First-principles data

At the rev-vdW-DF2 level, HCOOH adsorbed on Rh(111) precovered with 1.9 (Cp) per nm² (1.57 nm² cell) (remark: an adsorbed state may be short-lived) shows a net atoms-in-molecules (AIM) charge of the adsorbate of -0.09 e, a ΔΦ (after minus before adsorption) of -0.21 eV and a largest harmonic frequency of the adsorbed species of 2959 cm^-1.